r2SCAN predicts that Ag2 Pt1 Y3 (0001) (P3̄m1) has a surface energy γ of 1.08 J/m^2. r2SCAN gives Ag4 Sb1 Se5 (001) (I4/m) a *CO adsorption energy ΔE from r2SCAN of -0.27 eV. r2SCAN+rVV10 predicts that Al1 O1 Zr3 (Cmcm) has an atomic volume of 17.1 Å^3/atom. r2SCAN gives Hf1 O8 Sr6 (Fm3̄m) a magnetic moment per atom of 0.00 μB per atom. band alignment in G0W0 (on r2SCAN's bands) predicts that Ag2 Hg1 S2 Sn1 Te2 (100) (C2) has a G0W0 ionization potential of 5.54 eV and a depth of the G0W0 conduction band minimum below the vacuum level at the most stable surface of 5.04 eV. HSE06 gives Ag2ZnGeS4 (Pmn21) a calculated E_g of 1.89 eV. Measurements on Ag2ZnGeS4 (tetragonal, I-42m) find a band gap of 2.5 eV. HSE06 gives La6 N2 Pb3 (I4/mmm) a calculated E_g of 0.00 eV. r2SCAN gives Al4 Mg1 Ni1 (021) (Cmcm) (no spin) an electron work function of 3.95 eV.